{"compound": "AlIn₂NP₂(112̄0) slab", "space_group": "P3m1", "system": "5.8 Å thin film", "method": "DFT (PBEsol)", "surface energy σ [J m-2]": 0.83}
{"compound": "N₃Sc₂Y(001) slab", "space_group": "Immm", "system": "4.9 Å thin film", "method": "DFT (PBEsol)", "surface energy σ [J m-2]": 3.37}
{"compound": "LaSi₂Ti(100) slab", "space_group": "Pmn2₁", "system": "9.3 Å thin film", "method": "DFT (PBEsol)", "surface energy σ [J m-2]": 1.24}
{"compound": "InGa5P3As3", "space_group": "P31m", "system": "(10-10) surface, 18.1 Å film", "method": "PET-OMat-S (machine-learned potential)", "surface energy σ [J m-2]": 0.47}
{"compound": "AlC₂CdTi₄(112̄0) slab", "space_group": "P6̄m2", "system": "6.1 Å thin film", "method": "DFT (PBEsol)", "surface energy σ [J m-2]": 2.44}
{"compound": "MnS2", "space_group": "Pa-3", "system": "(001) surface, 10.9 Å film", "method": "DFT (PBEsol)", "surface energy σ [J m-2]": 1.21}
{"compound": "Li3Al2GaO6", "space_group": "C2/m", "system": "(010) surface, 4.3 Å film", "method": "PET-OMat-S+D3(BJ) (machine-learned potential)", "surface energy σ [J m-2]": 2.52}
{"compound": "Al₂AuCu(100) slab", "space_group": "P2₁/m", "system": "6.2 Å thin film", "method": "DFT (PBEsol)", "surface energy σ [J m-2]": 1.33}